Calculated properties

[r2SCAN meta-GGA] Ca2SnTe3(11-20) slab (space group P-3m1, no. 164), 4.5 Å thick film: EA = 2.60 eV
[HSE06 hybrid DFT] Ni7Cu2 (space group P-31m, no. 162): computed VBM–CBM gap = 0.00 eV
[MS-B86bl] Na2LiTlCl6 (space group R3, no. 146), substitutional Ag on the Na site (Ag(Na)) (site 1 of 2), site fraction 1/6 (remark: doubtful: it includes the strain energy of another functional's geometry): substitution energy = 3.10 eV
[PET-OMat-S (machine-learned potential)] Ca2HfO4(1 0 0) slab (space group Pbam, no. 55), 14.2 Å thick film: surface energy per unit area = 1.33 J/m^2
[HLE17] geikielite (MgTiO3) (space group R-3), Na substituting for Ti, 1 in 8: net spin magnetization integrated over the cell = 3 Bohr magnetons, maximum site-projected spin moment = 0.639 Bohr magnetons
[r2SCAN+SOC] Hf3VC4 (space group Pm-3m), Ta substituting for Hf, 1 in 12: electronic DOS in a window of about ±0.4 eV centered on the Fermi energy = 0.313 states/eV per atom
[r2SCAN+rVV10] tetragonal PbTiO3, substitutional Ta on the Pb site (Ta(Pb)), site fraction 1/8 (remark: doubtful: the cell isn't fully relaxed): computed max. energy gap near EF = 2.077 eV, computed E_LUMO − E_HOMO = 0.000 eV
[GGA-PBEsol] TiAu3Zn3 (space group R-3, no. 148): electronic DOS in a window of about ±0.4 eV centered on the Fermi energy = 0.570 states/eV per atom, spin polarisation in the vicinity of the Fermi level = 13.16 %, polycrystalline shear modulus in the Voigt-Reuss-Hill approximation = 40.44 GPa, Young's modulus (Voigt–Reuss–Hill average) = 110.0 GPa, C11 = 179.0 GPa, C12 = 103.9 GPa
[PET-OMat-S (machine-learned potential)] Ga4N2PSb (space group Pmm2), neutral Ga-on-Sb antisite, 32-atom cell, from the pure elements: E_f = -1.20 eV
[HSE06 hybrid DFT] CsCuCdSe2 (space group C2/m, no. 12): computed max. energy gap near EF = 2.761 eV, computed E_LUMO − E_HOMO = 2.761 eV
[GGA-PBEsol] LaAg3In2 (space group P63/mmc, no. 194) (remark: doubtful): electronic DOS in a window of about ±0.4 eV centered on the Fermi energy = 0.369 states/eV per atom
[r2SCAN+SOC] La5InAl4 (space group P4/mmm, no. 123), neutral La monovacancy (V(La)) (site 3 of 3), 40-site supercell: electronic DOS in a window of about ±0.4 eV centered on the Fermi energy = 0.601 states/eV per atom
[DFT-LDA] Co2SnGe(0 1 0) slab (space group P21/c, no. 14), 9.4 Å thick film: electronic DOS in a window of about ±0.2 eV centered on the Fermi energy = 0.749 states/eV per atom
[SG4] Y2PtAl (space group P4/mmm), (110) surface, 12.5 Å film: electronic DOS in a window of about ±0.2 eV centered on the Fermi energy = 0.642 states/eV per atom
[MACE-MPA-0 (machine-learned potential)] Ti6InGaO2 (space group Amm2, no. 38): atomic volume = 14.2 Å^3/atom
[HSE06 hybrid DFT] YPd2Zn4 (space group P42/mnm), (100) surface, 11.0 Å film (remark: doubtful: it includes the strain energy of another functional's geometry): surface energy per unit area = 1.47 J/m^2